Computed values

BeS in P42/mnm; PET-OMAD-S+D3(BJ) (machine-learned potential); volume per atom 14 Å^3/atom
2H-WTe2 in P63/mmc, +1.5% uniaxial strain along [11-20]; r2SCAN+rVV10; volume per atom 26 Å^3/atom
Pb$_3$Sn$_2$CdTe$_6$ in C2/m; HSE06; volume per atom 33 Å^3/atom
BaCu6As2 in P4/mmm; SevenNet-0 (machine-learned potential); volume per atom 17 Å^3/atom
La$_2$Ni$_2$In in P4/mbm, (100) plane strained biaxially by +3.6%; LDA; volume per atom 22 Å^3/atom
SrAu$_2$GeS$_2$Se$_2$ in P1; r²SCAN; volume per atom 27 Å^3/atom
Pt$_3$Se$_4$Te$_2$ in Cm, at p = 6 GPa; rev-vdW-DF2; volume per atom 20 Å^3/atom
K$_2$WF$_6$ in P-62m; PET-OMat-S (machine-learned potential); volume per atom 15 Å^3/atom
Pb$_2$Hg$_2$SSe$_3$ in R3m; MACE-MPA-0 (machine-learned potential); volume per atom 34 Å^3/atom
ZrIrCo$_4$ in F-43m, ε_[001] = +1.5%, uniaxial; r²SCAN; volume per atom 13 Å^3/atom
NbFe$_6$Ge$_4$Si$_2$ in P6/mmm; HSE12s (remark: doubtful: this method may have relaxed the cell to another structure than the given one); volume per atom 14 Å^3/atom
RbNiO$_6$I in P312, at p = 3 GPa; HSE06; volume per atom 14 Å^3/atom